Calculated properties

Q: What does r²SCAN give for CaIrSn3 (I4mm)?
A: The optical absorption per unit volume of a small spherical particle in water between 400 and 700 nm is 17 μm²/μm³ and the optical absorption per unit volume of a small spherical particle in water between 700 and 1350 nm is 4.6 μm²/μm³.

Q: What does r²SCAN give for Ce2UOs3 (R-3m)?
A: The optical absorption per unit volume of a small spherical particle in water between 400 and 700 nm is 8.0 μm²/μm³ and the optical absorption per unit volume of a small spherical particle in water between 700 and 1350 nm is 3.6 μm²/μm³.

Q: What does r²SCAN give for rhombohedral AuRh3Y2 (No. 166)?
A: The optical absorption per unit volume of a small spherical particle in water between 400 and 700 nm is 14 μm²/μm³ and the optical absorption per unit volume of a small spherical particle in water between 700 and 1350 nm is 4.2 μm²/μm³.

Q: What does r²SCAN+rVV10 give for orthorhombic ScPTe (No. 25)?
A: The optical absorption per unit volume of a small spherical particle in water between 400 and 700 nm is 10 μm²/μm³ and the optical absorption per unit volume of a small spherical particle in water between 700 and 1350 nm is 3.5 μm²/μm³.

Q: What does r²SCAN give for rhombohedral ZnCu2NiSc4 (No. 166)?
A: The optical absorption per unit volume of a small spherical particle in water between 400 and 700 nm is 23 μm²/μm³ and the optical absorption per unit volume of a small spherical particle in water between 700 and 1350 nm is 10 μm²/μm³.

Q: What does r²SCAN give for cubic RhFe2Ti (No. 216)?
A: The optical absorption per unit volume of a small spherical particle in water between 400 and 700 nm is 11 μm²/μm³ and the optical absorption per unit volume of a small spherical particle in water between 700 and 1350 nm is 3.6 μm²/μm³.

Task: estimate the r²SCAN result for orthorhombic ZnAgMg (No. 71).
Answer: optical absorption per unit volume of a small spherical particle in water between 400 and 700 nm 11 μm²/μm³ and optical absorption per unit volume of a small spherical particle in water between 700 and 1350 nm 2.1 μm²/μm³

Q: What does r²SCAN+rVV10 give for Ta3WTe2S6 (Imm2)?
A: The optical absorption per unit volume of a small spherical particle in water between 400 and 700 nm is 6.3 μm²/μm³ and the optical absorption per unit volume of a small spherical particle in water between 700 and 1350 nm is 6.1 μm²/μm³.

Q: What does r²SCAN give for orthorhombic Ru2LaAsN (No. 63)?
A: The optical absorption per unit volume of a small spherical particle in water between 400 and 700 nm is 14 μm²/μm³ and the optical absorption per unit volume of a small spherical particle in water between 700 and 1350 nm is 5.5 μm²/μm³.

Q: What does r²SCAN give for Mg2Ag7Sn2Bi (Cmmm)?
A: The optical absorption per unit volume of a small spherical particle in water between 400 and 700 nm is 17 μm²/μm³ and the optical absorption per unit volume of a small spherical particle in water between 700 and 1350 nm is 4.2 μm²/μm³.

Task: estimate the r²SCAN result for tetragonal ZnPt3Fe2 (No. 123).
Answer: optical absorption per unit volume of a small spherical particle in water between 400 and 700 nm 13 μm²/μm³ and optical absorption per unit volume of a small spherical particle in water between 700 and 1350 nm 5.4 μm²/μm³

Task: estimate the r²SCAN result for monoclinic Al2Ga8Zn (No. 12).
Answer: optical absorption per unit volume of a small spherical particle in water between 400 and 700 nm 3.5 μm²/μm³ and optical absorption per unit volume of a small spherical particle in water between 700 and 1350 nm 0.94 μm²/μm³